Relaxed structures from a DFT study of the gas-phase oxidative addition Co(CH2CHCH2)(CO)2 + HI → CoH(CH2CHCH2)I(CO)2

They can include metastable forms and fragments. Learned potentials proposed many of the starting structures.

A free molecule (5 C, 1 Co, 6 H, 1 I and 2 O atoms, singlet), relaxed in ωB97X-D3(BJ):
15
pbc="F F F"
Co -0.489 -0.188 0.182
C 0.726 -0.022 -1.492
H 1.261 -0.973 -1.471
H 0.304 0.275 -2.456
C 1.01 0.983 -0.547
H 0.717 2.015 -0.764
C 1.325 0.626 0.78
H 1.909 -0.271 0.99
H 1.357 1.414 1.537
C -1.135 -0.111 1.86
O -1.528 -0.041 2.921
C -1.836 -0.869 -0.797
O -2.677 -1.283 -1.434
H -1.179 1.079 0.002
I 0.235 -2.635 0.69

The products' complex (5 C, 1 Co, 6 H, 1 I and 2 O atoms, singlet), relaxed in ωB97X-D3(BJ):
15
pbc="F F F"
Co 0.625 0.077 0.057
C -0.631 -0.472 -1.469
H -0.618 0.387 -2.142
H -0.518 -1.446 -1.953
C -1.355 -0.416 -0.247
H -1.654 -1.359 0.226
C -1.366 0.739 0.537
H -1.759 0.682 1.556
H -1.321 1.73 0.081
C 1.054 -1.582 0.491
O 1.386 -2.648 0.713
C 1.314 0.897 1.523
O 1.734 1.414 2.44
I 1.271 2.258 -1.129
H 1.837 -0.26 -0.684
